Calculated properties

compound	system	functional	remark	⁷¹Ga NMR quadrupolar coupling parameter C_Q [MHz]	electric field gradient asymmetry parameter
a-InGaZnO4 obtained at a quenching rate of 270 K ps⁻¹	Ga atom (bonded to 4 O; 3.32 Å from the defect) at interstitial H (charge -1; as a hydroxyl; nearest metals In at 2.5 Å, In at 2.5 Å, In at 2.8 Å, Zn at 2.8 Å and In at 3.0 Å)	r2SCAN	such values missed their lab check; a learned potential made the glass; metals trap two of the electrons, and in HSE06 such forms are almost never as stable as charge +1	12.4	0.44